First-principles data

We ran r2SCAN on a (0001)-oriented surface of TaVAuC (P-3m1) and found that its adsorption energy of whole H2O in r2SCAN is -0.28 eV.
When Ca<sub>16</sub>La<sub>7</sub>BeSb<sub>8</sub>O<sub>48</sub> (P1) is calculated with r2SCAN (remark: the magnetic order is undecided), the magnetic moment is 0.01 μB/atom.
When the (001) surface of ZrVGe (I4/mmm) is calculated with learned potential, on a structure that it relaxed and DFT didn't, the adsorption energy of CO by a learned potential, on a structure that it relaxed and DFT didn't is -1.27 eV.
When CaCoC<sub>2</sub> (Cmcm) is calculated with r2SCAN (remark: the magnetic order is undecided), the magnetic moment is 0.20 μB/atom.
We ran r²SCAN+rVV10 on Y<sub>3</sub>Si<sub>4</sub> (Cmcm) and found that its density is 4.41 g/cm³, its energy above competing phases is 42 meV/atom, its cohesive energy is 5.40 eV/atom and its states at Fermi level is 0.30 per eV per atom.
When KLuCu<sub>3</sub>Ni<sub>3</sub>(P<sub>2</sub>O<sub>7</sub>)<sub>4</sub> (P2) is calculated with r²SCAN+U, the formation energy is -2.21 eV/atom.
When YZr<sub>2</sub>VO<sub>8</sub> (I-42m) is calculated with r2SCAN, the shear modulus is 33 GPa and the Young's modulus is 93 GPa.
When Mo<sub>3</sub>Al<sub>2</sub>C (P4<sub>1</sub>32) is calculated with PBEsol, the density is 7.41 g/cm³, the energy above competing phases is 53 meV/atom and the states at Fermi level is 0.64 per eV per atom.
We ran r2SCAN on a (11-1)-oriented surface of Sr<sub>2</sub>La<sub>4</sub>Ni<sub>7</sub>Ru<sub>5</sub> (C2/m) (no spin) and found that its work function is 2.32 eV.
We ran r2SCAN on RbNi<sub>2</sub>B<sub>2</sub> (Cmcm) and found that its calculated band gap is 0.00 eV.
We ran r2SCAN on KW19N30 (P-62m) and found that its magnetic moment is 0.00 μB/atom.
When NaCa<sub>15</sub>Y<sub>31</sub>GeO<sub>64</sub> (R3m) is calculated with HSE06, the calculated band gap is 5.22 eV.